First-principles data

Compound  System  Functional  Remark  A_iso(⁶⁹Ga) [MHz]  Anisotropic part (A∥ − a_iso)/2 of the ⁶⁹Ga hyperfine interaction [MHz]
alpha-gallium nitride  zinc at the gallium position next to a vacancy on the gallium sublattice (ZnGa–VGa), charge -1, spin 3/2, about C1 symmetry, nucleus: Ga with 4 N at 1.90 to 1.96 Å, 1.9 Å from the atom with the most spin  r²SCAN on HSE06 geometries  the isotropic part lacks core polarization; in a test radical the isotropic part was over 25% off the all-electron value  -37.7  0.69